Simulation summary

According to r²SCAN, LaGdO2 (R-3m, no. 166) has a mean Bader basin volume (La) of 23.1 Å³, a mean Bader basin volume (Gd) of 15.0 Å³ and a mean Bader basin volume (O) of 12.8 Å³.